Calculated properties

## Ti6WAl5 (Cmmm)
r2SCAN meta-GGA results
E_form: -0.35 eV/atom

## BaV2O10As2 (Cc, No. 9)
r2SCAN+U shifted to the HSE06 gap results
RI at 589 nm (along b): 1.86
refractive index n for 589 nm light polarised at 63° to the c axis: 1.93
n(589 nm) at 18° from the a axis: 1.94

## Y2MgAl2 (Cmmm)
r2SCAN meta-GGA results
electric field gradient V_zz at Y: -3.97 ×10²¹ V/m²
quadrupole asymmetry parameter for yttrium: 0.05
electric field gradient V_zz at Mg: 0.24 ×10²¹ V/m²
quadrupole asymmetry parameter for magnesium: 0.80
size of the Mg NMR quadrupolar coupling C_Q: 1.16 MHz
highest Mg NQR frequency: 0.318 MHz

## YGe2 (Cmcm, No. 63)
r2SCAN meta-GGA results
ρ × λ (worst axis): 36.9 ×10⁻¹⁶ Ω m²